Simulation summary

Calculations on SbVTe<sub>4</sub> (P-6m2) with PBE+D3(BJ) yield a volume per atom of 26.6 Å3/atom.